Computed values

Calculations on Fe5Ga intermetallic (P4/mmm) with AM05 yield a magnetic moment of 2.0 Bohr magnetons per atom. Calculations on Co5CuAl4 intermetallic (P4/mmm) (pressurized to 5 GPa) with r²SCAN+rVV10 yield an atomic volume of 11 Å³ per atom. With r²SCAN+D3(BJ), we obtain for CTe2 (Pnma) a formation energy from the elements of 1.1 eV atom⁻¹. Calculations on Zr3Nb3Ir2 intermetallic (Pmm2) (+3.38% shear, axes [100] and [001]) with HSE06 yield a density of electronic states g(E) within roughly 0.2 eV on either side of the Fermi level of 0.608 states/eV per atom, an E_strain of 2.317 meV atom⁻¹ and a shear stress τ of 1.284 GPa. Calculations on Ni5Al6 intermetallic (Immm) with PET-OMat-S (machine-learned potential) (remark: without LO-TO splitting) yield a highest phonon wavenumber at q = 0 (without LO–TO splitting) of 370 cm-1. With PBEsol, we obtain for Al3As2Sb (P31m) a harmonic average of the effective mass of holes over crystal directions of 0.248 mₑ. Calculations on lead tin zinc selenide (PbSnZnSe3) (I4mm) with MS-PBEl yield an atomic volume of 26 Å³ per atom. With r2SCAN, we obtain for ordered Sn0.4375Ge0.4375Si0.125 (P3m1) (-1% equibiaxial strain in (10-10)) an atomic volume of 27 Å³ per atom. Calculations on scandium indium sulfide (ScInS3) (P2/m) with PBEsol yield an effective mass of electrons of 0.34 mₑ. Calculations on PbHg4S3Se2 (I4mm) with r2SCAN yield a formation energy from the elements of -0.2 eV atom⁻¹. Calculations on calcium osmium iron phosphide (CaOsFeP2) (I-4m2) with HSE06 yield a density of electronic states g(E) within roughly 0.2 eV on either side of the Fermi level of 0.245 states/eV per atom. With LDA, we obtain for potassium tantalum chloride (K2TaCl6) (Fm-3m) (+1% (110) biaxial strain, out-of-plane dimension fixed) a density of electronic states g(E) within roughly 0.2 eV on either side of the Fermi level of 0.955 states/eV per atom. With PBEsol, we obtain for Ni3Al intermetallic (Cmmm) a formation energy from the elements of -0.4 eV atom⁻¹. In the lab, Ni3Al (L1_2, Pm-3m) shows a formation enthalpy of -36.6 kcal/mol. With PBEsol, we obtain for calcium tantalum nitride (CaTaN2) (I41/amd) an atomic volume of 12 Å³ per atom. With rVV10, we obtain for vanadium tin selenide (V2Sn3Se10) (C2/m) a magnetic moment of 0.1 Bohr magnetons per atom. With r2SCAN, we obtain for Bi2GeTe4 (I-4m2) an a of 6.203 Å, a c lattice constant of 12.22 Å, a volumetric mass density of 7.069 g/cm³ and a mean NN distance of 3.044 Å. In experiments on Bi2GeTe4 (trigonal, R-3m), the density is 7.512 g/cm³ (calculated from X-ray cell). Calculations on ordered Ba0.5Ca1.5Pd3Cu (R3m) with PBEsol yield a formation energy from the elements of -0.6 eV atom⁻¹. Calculations on titanium tantalum cadmium carbide (Ti3TaCd2C2) (P3m1) with HISS+SOC yield a density of electronic states g(E) within roughly 0.2 eV on either side of the Fermi level of 0.391 states/eV per atom. With MACE-MPA-0 (machine-learned potential), we obtain for WPd6Ga intermetallic (P4/mmm) an isotropic shear modulus μ (Hill approximation) of 78.83 GPa, a Hill-averaged Young's modulus of 206.5 GPa, an elastic modulus C11 of 266.5 GPa, an elastic modulus C12 of 143.1 GPa, an elastic modulus C13 of 141.9 GPa and an elastic modulus C33 of 243.0 GPa. Calculations on CCl2F3I (Cmce) (ε_[001] = +2.4%, uniaxial) with r²SCAN+D3(BJ) yield a largest F–ligand distance in the first coordination shell of 1.317 Å and an average lateral strain of -0.601 %. With LDA, we obtain for manganese silicide (Mn3Si) (P63/mmc) (120° spin structure) (remark: doubtful: it includes the strain energy of another functional's geometry) an energy relative to the solution from a ferromagnetic initial guess of -4.726 meV per Mn atom. With PBEsol, we obtain for ordered Cs2AgP0.5As0.5 (Amm2) an atomic volume of 34 Å³ per atom. With LDA, we obtain for CuNCO (Cm) (remark: doubtful: it includes the strain energy of another functional's geometry) a formation energy from the elements of -0.4 eV atom⁻¹. With r2SCAN, we obtain for Sc2BiSe (Pmmn) a ΘD (elastic) of 295.4 K.